{"compound": "a-InGaZnO (In:Ga:Zn = 1:2:1)", "system": "hydroxyl's O at interstitial H (charge +1)", "method": "r2SCAN with half a core hole", "remark": "such values missed their lab check; a learned potential made the glass; some sites include a lasting rearrangement of the glass", "1σ spread of the O K-edge absorption centroid over 32 sites [eV]": 0.28, "center of gravity of the O K-edge absorption from 528 to 548 eV (mean of the 8 sites coordinated to 2 Ga, 1 eV broadening, energy scale calibrated to the measured ZnO peak) [eV]": 540.38, "E_centroid (O K-edge XAS, 528–548 eV, 1 eV broadening, calibrated to expt. ZnO peak, avg. of the 5 sites bonded to 1 Ga + 1 Zn) [eV]": 540.28, "E_centroid (O K-edge XAS, 528–548 eV, 1 eV broadening, calibrated to expt. ZnO peak, avg. of the 3 sites bonded to 2 In + 1 Zn) [eV]": 539.84, "E_centroid (O K-edge XAS, 528–548 eV, 1 eV broadening, calibrated to expt. ZnO peak, avg. of the 5 sites bonded to 1 In + 1 Ga) [eV]": 540.36, "centroid of the O K-edge X-ray absorption spectrum between 528 and 548 eV, broadened by 1 eV, aligned to the experimental peak of ZnO and averaged over the 3 sites where O is coordinated by 1 In, 1 Ga and 1 Zn [eV]": 540.26}
{"compound": "amorphous InGaZnO4 (cooled at 270 K/ps)", "system": "O atom (of those within 4 Å) whose 1s level changes most at an O vacancy (charge 0)", "method": "r2SCAN with a full core hole", "remark": "such values missed their lab check; a learned potential made the glass; some sites may ionize in a larger cell; some sites aren't minima in HSE06; some sites include a lasting rearrangement of the glass", "1σ spread of the O K-edge absorption centroid over 32 sites [eV]": 0.24, "E_centroid (O K-edge XAS, 528–548 eV, 1 eV broadening, calibrated to expt. ZnO peak, avg. of the 3 sites bonded to 2 Ga + 1 Zn) [eV]": 538.78, "centroid of the O K-edge X-ray absorption spectrum between 528 and 548 eV, broadened by 1 eV, aligned to the experimental peak of ZnO and averaged over the 3 sites where O is coordinated by 2 In, 1 Ga and 1 Zn [eV]": 538.64, "E_centroid (O K-edge XAS, 528–548 eV, 1 eV broadening, calibrated to expt. ZnO peak, avg. of the 3 sites bonded to 2 In + 2 Zn) [eV]": 538.34, "center of gravity of the O K-edge absorption from 528 to 548 eV (mean of the 4 sites coordinated to 3 In, 1 eV broadening, energy scale calibrated to the measured ZnO peak) [eV]": 538.35, "centroid of the O K-edge X-ray absorption spectrum between 528 and 548 eV, broadened by 1 eV, aligned to the experimental peak of ZnO and averaged over the 3 sites where O is coordinated by 1 In, 1 Ga and 1 Zn [eV]": 538.60}